Simulation summary

PBE predicts that the (100) surface plane of Hf$_{2}$Zr$_{2}$AuCu intermetallic in #12 (5.6 Å thin film) has an electron work function of 3.81 eV. MS2 predicts that the (11$\bar{2}$0) surface plane of RuCoAl$_{4}$ intermetallic in #166 (8.1 Å thin film) has an electron work function of 4.49 eV. PBE gives the (110) surface plane of Heusler MnNi$_{2}$Si (4.0 Å thin film) an electron work function of 4.33 eV. r2SCAN predicts that the (100) surface plane of zirconium tantalum carbide (ZrTa$_{4}$C$_{5}$) in #12 (18.3 Å thin film) has an electron work function of 4.47 eV. Experiment gives Ta0.8Zr0.2C (alloy) a work function of 4.01 eV (polycrystal, 1800 K, effective work function for A = 120 A/cm2/K2, vacuum hot-pressed, thermionic emission). PBEsol gives the (10$\bar{1}$0) surface plane of L11 NiCu (5.0 Å thin film) an electron work function of 4.82 eV. LDA predicts that a (111) film of W (about 7 Å thick, with Nb for the outermost W) has an electron work function of 3.71 eV. PBE predicts that a (111) film of MnNi3 (about 8 Å thick, with Pt for the outermost Ni) has an electron work function of 5.32 eV. rev-vdW-DF2 predicts that an atomically thin sheet of Ge$_{2}$C$_{3}$ in #160 (1L) (remark: doubtful) has an electron work function of 4.57 eV. HSE03 gives the (10$\bar{1}$0) surface plane of Zr$_{3}$Te$_{2}$S in #155 (5.5 Å thin film) an electron work function of 3.75 eV. r2SCAN gives a (0001) film of GaP (about 13 Å thick, with In for the outermost Ga) an electron work function of 4.98 eV. r2SCAN predicts that an atomically thin sheet of niobium molybdenum selenide (NbMoSe$_{4}$) in #59 (2 ML) has an electron work function of 5.67 eV. optB88-vdW predicts that the (11$\bar{2}$0) surface plane of YGa$_{2}$ intermetallic in #191 (10.6 Å thin film) has an electron work function of 4.22 eV. PBE gives the (110) surface plane of CdSiBi$_{2}$ in #122 (6.9 Å thin film) an electron work function of 4.21 eV. AM05 gives the (010) surface plane of NbMo intermetallic in #65 (11.5 Å thin film) an electron work function of 4.06 eV. LDA predicts that the (11-20) surface of CuAl7 in R-3m (7.1 Å film) has an electron work function of 3.97 eV. PBE+D4 predicts that tellurium-site phosphorus (P$_{\mathrm{Te}}$) (site 5 of 6) in a sheet of InSb$_{3}$Te$_{6}$ (dopant: P, 16.7%) (remark: doubtful) has an electron work function of 5.04 eV. optB86b-vdW predicts that an atomically thin sheet of tin molybdenum sulfide (SnMoS$_{4}$) in #8 (1L) has an electron work function of 6.04 eV. LDA gives the (110) surface plane of rock salt tin(II) selenide (10.5 Å thin film) an electron work function of 4.30 eV. Measurements on SnSe (Pnma) find a work function of 3.9 eV. LDA predicts that the (11-20) surface of K2Sn2CTe in P3m1 (5.7 Å film) has an electron work function of 1.89 eV. vdW-DF-C09 predicts that the (010) surface plane of tungsten ruthenium oxide (WRuO$_{4}$) in #65 (6.8 Å thin film) has an electron work function of 5.55 eV. PBE gives the (10$\bar{1}$0) surface plane of gold copper antimonide (AuCuSb$_{2}$) in #164 (11.3 Å thin film) an electron work function of 4.34 eV. r²SCAN+rVV10 gives the (11$\bar{2}$0) surface plane of platinum nickel silicide (PtNiSi) in #156 (7.8 Å thin film) an electron work function of 5.05 eV. LDA predicts that an atomically thin sheet of tin copper oxide (SnCuO$_{2}$) in #99 (1L) (remark: doubtful) has an electron work function of 5.13 eV. r²SCAN+D3(BJ)-ATM+SOC gives the (001) surface plane of Pt$_{2}$GeSi in #4 (16.3 Å thin film) an electron work function of 4.73 eV. r²SCAN+D3(BJ) predicts that a (001)-oriented film of AgCuSn intermetallic (around 13 Å in thickness) has an electron work function of 4.43 eV. PW91 predicts that the (001) surface of TaNb2C3 in I4/mmm (6.7 Å film) has an electron work function of 3.58 eV. LDA gives a (001)-oriented film of Ti$_{2}$Ag intermetallic (thickness ~12 Å, Zr replacing the outermost Ti atoms) an electron work function of 4.41 eV. PBEsol gives a (111)-oriented film of Ni$_{3}$Fe intermetallic (thickness ~8 Å, Pt replacing the outermost Ni atoms) (remark: doubtful) an electron work function of 5.47 eV. LDA gives the (100) surface plane of TiW$_{3}$ intermetallic in #12 (13.4 Å thin film) an electron work function of 4.61 eV. r2SCAN gives the (010) surface plane of NbW$_{3}$ intermetallic in #65 (6.8 Å thin film) an electron work function of 4.79 eV. PBEsol gives the (100) surface plane of TiNbCu$_{2}$ intermetallic in #10 (4.8 Å thin film) an electron work function of 4.14 eV. PBE gives the (10$\bar{1}$0) surface plane of beta-tin(IV) nitride (7.6 Å thin film) an electron work function of 5.65 eV.